Calculated properties

compound  symmetry  method  result
Bi<sub>2</sub>PtTe  R-3m  r2SCAN+rVV10  V<sub>zz</sub> at the Bi nucleus 17.3 ×10²¹ V/m²; asymmetry parameter of the electric field gradient at Bi 0.00; magnitude of e²qQ/h at the Bi site 177 MHz; highest ν<sub>NQR</sub>(Bi) 29.4 MHz; V<sub>zz</sub> at the Te nucleus 9.07 ×10²¹ V/m²; asymmetry parameter of the electric field gradient at Te 0.00
Ir<sub>2</sub>La<sub>5</sub>Ru  Cm  r2SCAN  V<sub>zz</sub> at the Ru nucleus 2.36 ×10²¹ V/m²; asymmetry parameter of the electric field gradient at Ru 0.73; magnitude of e²qQ/h at the Ru site 26.2 MHz; highest ν<sub>NQR</sub>(Ru) 7.26 MHz